gaseous SiH2(C2H4), name: (ethylene)dihydridosilicon by r2SCAN-D4//ωB97X-D3(BJ) (remark: not checked against measurements) => vertical ionization potential 9.14 eV, IP_ad 8.26 eV
gaseous MgCp, name: (cyclopentadienyl)magnesium by r2SCAN-D4//ωB97X-D3(BJ) (remark: not checked against measurements) => vertical ionization potential 6.80 eV, IP_ad 6.62 eV, VEA 0.60 eV, adiabatic electron affinity 0.74 eV, negative-ion vertical detachment energy 1.60 eV
gaseous RhCl2(NH2), name: amidodichlororhodium by PBE0-D3(BJ)//ωB97X-D3(BJ) (remark: not checked against measurements; a ground state's spin is unsure) => vertical ionization potential 9.08 eV, IP_ad 9.00 eV, VEA 2.05 eV, adiabatic electron affinity 2.98 eV
gaseous SbEt3, name: triethylantimony by PBE0-D3(BJ)//ωB97X-D3(BJ) (remark: not checked against measurements) => vertical ionization potential 7.91 eV, IP_ad 7.43 eV
gaseous Al(CH2Ph)Cl2, name: (benzyl)dichloroaluminium by B2GP-PLYP-D3(BJ)//ωB97X-D3(BJ) => vertical ionization potential 8.71 eV, IP_ad 8.31 eV
gaseous Zn(OH)(Me-amd), name: (N,N'-dimethylacetamidinato)(hydroxo)zinc by ωB97M-V//ωB97X-D3(BJ) (remark: not checked against measurements) => vertical ionization potential 7.84 eV, IP_ad 7.63 eV
gaseous LaCl2(NHMe), name: dichloro(methylamido)lanthanum by ωB97M-V//ωB97X-D3(BJ) (remark: not checked against measurements) => vertical ionization potential 8.90 eV, IP_ad 8.00 eV, VEA 0.71 eV, adiabatic electron affinity 0.81 eV, negative-ion vertical detachment energy 0.96 eV
gaseous SeH(OiPr), name: hydrido(isopropoxo)selenium by B2GP-PLYP-D3(BJ)//ωB97X-D3(BJ) (remark: not checked against measurements) => vertical ionization potential 8.96 eV, adiabatic electron affinity 0.60 eV, negative-ion vertical detachment energy 2.42 eV
gaseous hmds, name: bis(trimethylsilyl)aminyl radical by ωB97M-V//ωB97X-D3(BJ) (remark: not checked against measurements) => vertical ionization potential 8.64 eV, adiabatic IP (cation undergoes rearrangement) 5.56 eV, VEA 2.02 eV, negative-ion vertical detachment energy 3.12 eV
gaseous Sc(OMe)3, name: trimethoxoscandium by B2GP-PLYP-D3(BJ)//ωB97X-D3(BJ) (remark: not checked against measurements) => vertical ionization potential 9.22 eV, IP_ad 8.98 eV, adiabatic electron affinity 0.22 eV, negative-ion vertical detachment energy 0.45 eV
gaseous OEt, name: ethoxyl radical by r2SCAN-D4//ωB97X-D3(BJ) (remark: not checked against measurements; a structure keeps a stray imaginary mode) => vertical ionization potential 10.09 eV, adiabatic IP (cation undergoes rearrangement) 6.44 eV, VEA 1.32 eV
gaseous Al(iBu)2, name: diisobutylaluminium by PBE0-D3(BJ)//ωB97X-D3(BJ) (remark: not checked against measurements) => vertical ionization potential 6.62 eV, VEA 0.53 eV, adiabatic electron affinity 0.96 eV, negative-ion vertical detachment energy 1.21 eV
gaseous Bi(NH2)2, name: diamidobismuth by PBE0-D3(BJ)//ωB97X-D3(BJ) (remark: not checked against measurements) => vertical ionization potential 6.92 eV, IP_ad 6.56 eV, VEA 0.55 eV, adiabatic electron affinity 1.06 eV, negative-ion vertical detachment energy 1.21 eV
gaseous BFBr, name: bromofluoroboron by B2GP-PLYP-D3(BJ)//ωB97X-D3(BJ) (remark: not checked against measurements) => vertical ionization potential 9.20 eV, VEA 0.79 eV, adiabatic electron affinity 1.54 eV, negative-ion vertical detachment energy 2.99 eV
gaseous Ir(CO)3, name: tricarbonyliridium by CCSD(T)//ωB97X-D3(BJ) (remark: not checked against measurements) => vertical ionization potential 7.89 eV, IP_ad 7.60 eV, VEA 1.95 eV, adiabatic electron affinity 2.61 eV, negative-ion vertical detachment energy 3.49 eV
gaseous CaCl, name: calcium monochloride by B2GP-PLYP-D3(BJ)//ωB97X-D3(BJ) (remark: not checked against measurements) => vertical ionization potential 6.08 eV, IP_ad 6.04 eV, VEA 1.09 eV, adiabatic electron affinity 1.16 eV, negative-ion vertical detachment energy 1.17 eV
gaseous GaMeBr, name: bromo(methyl)gallium by PBE0-D3(BJ)//ωB97X-D3(BJ) (remark: not checked against measurements) => vertical ionization potential 7.97 eV, IP_ad 6.88 eV, VEA 1.36 eV, adiabatic electron affinity 1.87 eV, negative-ion vertical detachment energy 2.25 eV
gaseous ZnH(OtBu), name: (tert-butoxo)hydridozinc by PBE0-D3(BJ)//ωB97X-D3(BJ) (remark: not checked against measurements) => vertical ionization potential 9.15 eV, IP_ad 8.74 eV
gaseous AlH(OSiH3), name: hydrido(siloxo)aluminium by CCSD(T)//ωB97X-D3(BJ) (remark: not checked against measurements) => vertical ionization potential 7.88 eV, IP_ad 6.96 eV, VEA 0.99 eV, adiabatic electron affinity 1.37 eV, negative-ion vertical detachment energy 1.88 eV
gaseous SiH2(SH), name: dihydrido(sulfanyl)silicon by B2GP-PLYP-D3(BJ)//ωB97X-D3(BJ) (remark: not checked against measurements) => vertical ionization potential 8.13 eV, IP_ad 7.24 eV, VEA 0.85 eV, adiabatic electron affinity 1.61 eV, negative-ion vertical detachment energy 2.25 eV
gaseous TiF2Cl, name: chlorodifluorotitanium by r2SCAN-D4//ωB97X-D3(BJ) => vertical ionization potential 9.21 eV
gaseous TaCl4(acac), name: (acetylacetonato)tetrachlorotantalum by ωB97M-V//ωB97X-D3(BJ) (remark: not checked against measurements) => vertical ionization potential 9.60 eV, IP_ad 8.94 eV, VEA 1.99 eV, adiabatic electron affinity 2.24 eV, negative-ion vertical detachment energy 2.55 eV
gaseous BHBr, name: bromohydridoboron by r2SCAN-D4//ωB97X-D3(BJ) (remark: not checked against measurements) => vertical ionization potential 8.73 eV, VEA 0.37 eV, adiabatic electron affinity 0.65 eV, negative-ion vertical detachment energy 1.29 eV
gaseous GeH2(PMe3), name: dihydrido(trimethylphosphine)germanium by B2GP-PLYP-D3(BJ)//ωB97X-D3(BJ) (remark: not checked against measurements) => vertical ionization potential 7.52 eV, IP_ad 6.73 eV